Computed values

HSE predicts that Pt3In4 (Cmmm) has a near-Fermi-level density of states (DOS, window half-width ≈ 0.2 eV) of 0.199 states/eV per atom.
optB88-vdW gives In₂H₂IBr₃ (P3m1) (lattice parameters set to Sc₂H₂IBr₃ values) a near-Fermi-level density of states (DOS, window half-width ≈ 0.2 eV) of 0.281 states/eV per atom.
HSE gives SbTe₅ (P2/m) (+3% equibiaxial strain in (001), other strain components zero) (remark: doubtful: the k-mesh, or the interpolation on it, may be too coarse) a near-Fermi-level density of states (DOS, window half-width ≈ 0.2 eV) of 0.396 states/eV per atom.
DFT-LDA gives PtSn₂ (I4/mcm) a near-Fermi-level density of states (DOS, window half-width ≈ 0.2 eV) of 0.506 states/eV per atom.
HSE12 predicts that La₂Ag₃AuSi₄ (C222) (under 3 GPa) has a near-Fermi-level density of states (DOS, window half-width ≈ 0.2 eV) of 0.180 states/eV per atom.
OFR2 predicts that Ga₃N₂As (P3m1) has a near-Fermi-level density of states (DOS, window half-width ≈ 0.2 eV) of 0.112 states/eV per atom.
HSE predicts that BaSn3Pd (I4mm) has a near-Fermi-level density of states (DOS, window half-width ≈ 0.2 eV) of 0.295 states/eV per atom.
HSE gives HfTaVSi₆ (P2) a near-Fermi-level density of states (DOS, window half-width ≈ 0.2 eV) of 0.197 states/eV per atom.